SbScO3 in R3m by PBEsol -> static dielectric constant κ 13